the (101) Hf4NiP surface in P4/mcc (terminated by 2 Hf over NiP) was studied in r2SCAN, where its surface energy γ equals 1.99 J/m². The tin self-interstitial in SnS2 (tin disulfide) in Fd-3m (at the allowed chemical potentials that minimize its formation energy) was studied in r2SCAN with HSE06 band edges (remark: further charges may be stable), where its defect formation energy at mid-gap equals -0.06 eV. Within HSE06, a vacancy of In next to interstitial H in bixbyite In2O3 in Ia-3 (remark: the host may rearrange around v_In–H_i(+2)) is found to have a net spin moment at charge +2 of 2 Bohr magnetons. Within HSE06, the (010) face of ferruccite (sodium tetrafluoroborate) in Cmcm (terminated by 2 F over NaB, from the bulk band edges) is found to have a valence band maximum below the vacuum level of 11.11 eV. The (102) surface of BaAgSF in P4/nmm (ending in AgF over BaS, from the bulk band edges) was studied in HSE06, where its CBM depth below vacuum equals 2.15 eV. Within r2SCAN, the (41-50) face of BaCN2 (barium cyanamide) in R-3c (terminated by N over BaC (out of BaCN), a half-occupied layer of N, Ba, C, N (out of BaCN), BaC and N, from the bulk band edges) is found to have a CBM depth below vacuum of 1.69 eV. Within r2SCAN+rVV10, Li3PoO3(OH) in P21/m is found to have a monolayer ionization energy of 4.96 eV, a monolayer electron affinity of 0.74 eV, a monolayer thickness between outermost atomic centers of 5.31 Å, a basal spacing of the crystal of 5.74 Å and a shortest interlayer contact of 2.10 Å. The bismuth vacancy in Bi2MgS4 in C2/m (Wyck. 4i, x/a = 0.35, y/b = 0, z/c = 0.14) was studied in r2SCAN with HSE06 band edges, where its E(+/-) - E_VBM equals 0.85 eV, its E_CBM - E(+/-) equals 1.48 eV, its E(-/3-) - E_VBM equals 0.95 eV and its E_CBM - E(-/3-) equals 1.38 eV.